## cubic FeNi<sub>3</sub>(100) grown on cubic TiN(100)
r2SCAN+rVV10 results
work of separation: 2.79 J/m²
shortest distance across: 1.97 Å
contact potential: 2.10 eV

## P-31m Ta2N(10-10) on R-3m CaCN2(01-12)
r2SCAN+rVV10 with HSE06 band edges results
remark: this method failed a lab check: a barrier's change between two metals on one substrate
electron barrier: 1.89 eV
hole barrier: 2.96 eV

## Ta(110) on a Ti-ended Ti<sub>2</sub>AlN(0001) (211 MAX structure) substrate
r2SCAN+rVV10 results
work of separation: 5.11 J/m²
work of adhesion (at most twice the metal's surface energy): 5.11 J/m²
contact angle: 38.1 degrees
spacing: 2.44 Å

## body-centered cubic W(110) grown on cubic InAs(110)
r2SCAN+rVV10 results
shortest distance across: 2.51 Å
interface dipole: 1.02 eV

## I41/a SrWO4(001) on P31c Si3N4(10-10)
r2SCAN+rVV10 with HSE06 band edges results
valence offset (film less substrate): -2.93 eV
conduction offset (film less substrate): -3.13 eV

## cubic Si(110) on a rhombohedral RbSmO<sub>2</sub>(10-14) substrate
r2SCAN+rVV10 with HSE06 band edges results
remark: 4f levels left out
valence offset (film less substrate): 2.69 eV
conduction offset (film less substrate): -1.08 eV

## AlP/GaP, strained to AlAs<sub>0.0625</sub>P<sub>0.9375</sub> (001)
HSE06 with spin–orbit coupling results
electron barrier from the first layer into the second: 0.521 eV
hole barrier from the first layer into the second: -0.637 eV
theoretical first layer's gap: 2.23 eV
theoretical second layer's gap: 2.11 eV
experiment: the interface of AlP with GaP (zincblende): valence band offset 0.55 eV (GaP's edge is the higher)

## MgS/ZnS<sub>0.3125</sub>Se<sub>0.6875</sub>, strained to GaAs (001)
HSE06 with spin–orbit coupling results
electron barrier from the first layer into the second: -0.556 eV
hole barrier from the first layer into the second: -1.52 eV
theoretical first layer's gap: 4.53 eV
theoretical second layer's gap: 2.45 eV

## Fm-3m Pd(111) on I41/amd GdVO4(100)
r2SCAN+rVV10 results
remark: this method failed a lab check: work of separation
work of separation: 0.949 J/m²

## PbHfO<sub>3</sub>/PbSnO<sub>3</sub>, strained to PbSnO<sub>3</sub> (001)
a dielectric-dependent hybrid with spin–orbit coupling results
hole barrier from the first layer into the second: 0.274 eV
theoretical first layer's gap: 3.54 eV
theoretical second layer's gap: 3.00 eV

## tetragonal TiAl<sub>3</sub>(112) grown on pyrochlore-type La<sub>2</sub>Zr<sub>2</sub>O<sub>7</sub>(110)
r2SCAN+rVV10 results
remark: this method failed a lab check: work of separation
work of separation: 0.847 J/m²

## BaS<sub>3</sub> (P-42<sub>1</sub>m)
r²SCAN results
density: 3.85 g/cm³
energy above competing phases: -28 meV/atom
cohesive energy: 4.01 eV/atom
experiment: density 3.94 g/cm³ (single crystal, X-ray density, X-ray diffraction)

## 8H-ZnS (P63mc)
r²SCAN results
energy of formation: -0.98 eV/atom
experiment: ZnS (zincblende, F-43m): formation enthalpy -205 kJ/mol (298 K)

## Pnnm CuSe2(010) on Cc Cu2GeS3(010)
r2SCAN+rVV10 results
remark: this method failed a lab check: work of separation
work of separation: 1.04 J/m²

## cubic RuAl(100) grown on tetragonal Cu<sub>2</sub>ZnSiTe<sub>4</sub>(001)
r2SCAN+rVV10 results
remark: this method failed a lab check: work of separation
work of separation: 2.89 J/m²

## Pbcm CaNb2O4(010) on P4/mbm KAlF4(102)
r2SCAN+rVV10 with HSE06 band edges results
valence offset (film less substrate): 8.70 eV
conduction offset (film less substrate): 1.10 eV